TcHICl6 in P1 | r2SCAN+rVV10 | effective mass of electrons at an angle of 18° to [1−11]: 11 m_0 | effective mass of electrons at an angle of 6° to [110]: 28 m_0